Simulation summary

With HISS, we obtain for Hf2PtS3Se3 in Cm a computed direct gap Eg,dir of 1.953 eV and an orientationally averaged effective hole mass (harmonic average) of 0.387 mₑ.

With GGA-PBEsol, we obtain for the (100) CeIrGe3 surface in I4mm (8.7 Å film) a nearest-neighbor distance averaged over all atoms of 2.547 Å, a film thickness (nucleus to nucleus) of 7.005 Å and a shortest interatomic contact of 2.365 Å.

With HSE, we obtain for the (010) ZrTaW2C4 surface in P21/m (4.7 Å film) an E_vac − EF of 4.11 eV.

With r²SCAN, we obtain for lead at the zirconium position in Y3Zr3TaN8 in R-3m (1 in 12) a DOS near EF (about ±0.4 eV) of 0.173 states/eV per atom.